Simulation summary

We ran HSE06 on r2SCAN+rVV10 geometries on polar orthorhombic (Pca21) Hf0.5Zr0.5O2 with Er on 6.25% of the cation sites and compensating vacancies on 1.56% of the O sites (stress-free, one quasi-random Hf15Zr15Er2O63 cell, uniform polarization reversal with the polar and spacer layers swapping roles) (remark: not checked against measurements) and found that its polarization reversal barrier is 46.5 meV per formula unit. We ran optB88-vdW//rev-vdW-DF2 on the dissociation of adsorbed Al(CH3)2Cl into adsorbed Al(CH3)2 and Cl on W(110) (remark: the same calculation in rev-vdW-DF2 missed its lab check; it probably has a faster way to split) and found that its activation barrier relative to the adsorbed reactant is 0.04 eV and its transition-state energy relative to the gas-phase reactant is -1.99 eV. We ran r²SCAN on an In atom (bonded to 6 O at 2.13 to 2.27 Å) in amorphous oxide with a metal composition of In:Ga:Zn = 3:1:2 (sample 5, generated by quenching, no defect introduced) (remark: such values missed their lab check, which had only other elements; a learned potential made the glass) and found that its QCC C_Q for In-115 is -106 MHz and its quadrupolar asymmetry parameter ηQ is 0.77. When antipolar orthorhombic (Pbca) ZrO2 doped with 6.25 cat.% Ce (zero pressure, one Zr30Ce2O64 SQS) is calculated with r2SCAN+rVV10 (remark: not checked against measurements), the energy relative to the polar o-phase (Pca2_1) is -9.7 meV per formula unit. When Cl substituting for S in an isolated 2H-WS2 monolayer biaxially compressed by 2% is calculated with r2SCAN+rVV10 (remark: such values missed their lab check), the (+1/0) charge transition level above the VBM is 1.31 eV, the (+1/0) charge transition level below the CBM is 0.79 eV, the Fermi-level position of the +1/0 charge-state transition, with the vacuum level as zero is -4.55 eV, the (0/-1) charge transition level above the VBM is 2.02 eV, the (0/-1) charge transition level below the CBM is 0.09 eV and the Fermi-level position of the 0/-1 charge-state transition, with the vacuum level as zero is -3.85 eV. When a Zn atom (bonded to 4 O; 3.30 Å from the defect) at an O vacancy holding one H (charge +1; as H on metal; the missing O was bonded to 1 In and 3 Zn; nearest metals Zn at 1.9 Å, Zn at 2.0 Å, Zn at 2.1 Å, Zn at 2.7 Å and In at 3.0 Å) in amorphous In-Zn-O with In:Zn = 1:1 is calculated with r²SCAN (remark: not checked against measurements; a learned potential made the glass; includes a lasting rearrangement of the glass; without the cell's charged background, about 0.2 eV higher per unit of positive charge; with the core hole its sign may differ), the initial-state ΔBE(Zn 1s) vs. the Zn mean in the defect-free film is 0.14 eV and the Zn 1s BE shift (initial state only, same atom, defective minus pristine) is 0.02 eV. When one Ti atom on free-standing graphene with a divacancy whose 4 rim atoms are replaced by O is calculated with HSE06+rVV10 on r2SCAN+rVV10 geometries (remark: the same calculation in r2SCAN+rVV10 missed its lab check; a lower state that displaces an atom of the sheet isn't counted), the maximum binding energy over all sites, relative to the free atom (positive = bound) is 3.65 eV and the energy at the global minimum site vs. adatom on the pristine sheet is -2.31 eV. We ran HSE06 ΔSCF on r2SCAN geometries on a nitrogen-on-gallium antisite in GaN (gallium nitride) (charge 0, atom: Ga with 4 N at 1.84 to 1.97 Å, 3.4 Å from the defect) (remark: such values missed their lab check, which had only other elements) and found that its Ga 2p binding energy shift with respect to the pristine bulk is -0.60 eV. We ran PBEsol on r2SCAN+rVV10 geometries on perovskite-phase SrTiO3 ((111) film clamped to the lattice of CaRuO3, space group P-1, pseudocubic axes a ≤ b ≤ c) (remark: not checked against measurements) and found that its average Born effective charge of Sr along the a axis is 2.52 e, its mean Sr BEC along b is 2.55 e, its average dynamical effective charge of strontium in the c direction is 2.55 e, its average Born effective charge of Ti along the a axis is 7.26 e, its mean Ti BEC along b is 7.27 e and its average dynamical effective charge of titanium in the c direction is 7.26 e. We ran r²SCAN on an O atom (bonded to 2 In and 1 Zn; 3.48 Å from the defect) at interstitial H (charge +1; as a hydroxyl; nearest metals Zn at 2.6 Å, Zn at 2.6 Å and In at 3.1 Å) in low-density a-InGaZnO4 model with ρ = 4.75 g·cm⁻³ (remark: such values missed their lab check; a learned potential made the glass) and found that its ¹⁷O NMR quadrupolar coupling parameter C_Q is 4.90 MHz and its quadrupolar asymmetry parameter ηQ is 0.30. When Ruddlesden-Popper Sr5Ti4O13 ((001) film at +2% biaxial strain, space group Cmc21) is calculated with GGA-PBEsol (remark: not checked against measurements), the minimum Γ-point optical phonon wavenumber (44-atom cell, without LO/TO splitting) is 50 1/cm and the highest optic-mode wavenumber at the Brillouin-zone centre (cell of 44 atoms, LO–TO splitting omitted) is 802 1/cm. When the complex formed by hydrogen in an interstitial position and substitutional nitrogen on the oxygen site in tetragonal rutile tin dioxide (charge 0, atom: O with 3 Sn at 2.04 to 2.08 Å, 2.7 Å from the defect) is calculated with r²SCAN, the net Bader charge on O in the ground state is -1.29 e and the shift in the QTAIM atomic charge of O from its value in the defect-free crystal is 0.00 e.